{"formula": "YPd2Ga", "sg": "Pnma", "case": "(110)-oriented surface, 7.6 Å slab", "xc": "LDA", "workfunction [eV]": 4.24}
{"formula": "Sc4O5", "sg": "I4/m", "xc": "r2SCAN", "DOS near E_F (about ±0.2 eV) [states/eV per atom]": 0.315}
{"formula": "Nb3S5", "sg": "P1", "case": "neutral Nb vacancy (V_Nb) (site 2 of 6), simulation box of 32 atoms", "xc": "PBEsol", "theoretical energy gap between occupied and unoccupied states [eV]": 0.000}
{"formula": "Nb2Fe", "sg": "I4/mcm", "case": "(100) surface, 6.0 Å film", "xc": "r2SCAN", "DOS near E_F (about ±0.2 eV) [states/eV per atom]": 0.753, "spin polarization near the Fermi level [%]": -15.40, "maximum local spin moment [μB]": 2.690}